Calculated properties

With AM05, we obtain for a (100) slab of orthorhombic CrCTe (Pmn2_1) (6.8 Å thick film) a computed band gap of 0.0 eV.